Task: estimate the DFT (PBEsol) result for a phosphorus atom occupying a selenium lattice site (site 3 of 3) in yttrium gold selenide Y6AuSe5 [C2/m, monoclinic] (with 20% phosphorus).
Answer: D(E) averaged from about 0.4 eV below to about 0.4 eV above E_F 0.408 states/eV per atom

Q: What does DFT (PBEsol) give for the europium tin fluoride EuSnF7 [P21, monoclinic]?
A: The unit-cell parameter a is 6.047 angstrom, the lattice constant b is 5.805 angstrom, the c-axis length is 8.265 angstrom, the D_calc is 4.737 g/cm3, the average nearest-neighbor distance ⟨d_NN⟩ is 2.026 angstrom and the conventional unit-cell parameter β is 102.7 °.

Task: estimate the N12-SX result for the (11-20) Sn3SeTe2 surface [P-3m1, trigonal] (6.5 Å thick layer).
Answer: calculated VBM–CBM gap 0.00 eV

Task: estimate the r2SCAN meta-GGA result for the (110) intermetallic Ti3Fe2Pd surface [P4/mmm, tetragonal] (6.1 Å thick layer).
Answer: specific surface energy 2.35 J/m²

Q: What does BEEF-vdW give for an indium atom occupying a silver lattice site in intermetallic Mg4La5Ag [P4/mmm, tetragonal] (1/4 substitution) (remark: doubtful: it includes the strain energy of another functional's geometry)?
A: The substitutional energy is -0.38 eV.

Q: What does HSE06 hybrid DFT give for the (100) face of lithium strontium ruthenium oxide LiSr2RuO6 [I4/m, tetragonal] (8.2 Å thick layer)?
A: The magnetic moment per atom is 0.10 Bohr magnetons per atom.

Q: What does PET-OMat-S (machine-learned potential) give for intermetallic Mg5Pt3 [I4/mcm, tetragonal]?
A: The cell volume per atom is 17.8 Å³/atom.

Task: estimate the DFT (PBEsol) result for ordered ZnTa0.5Nb1.5N4 [R-3m, rhombohedral].
Answer: elastic-constant Debye temperature T_D 587.5 K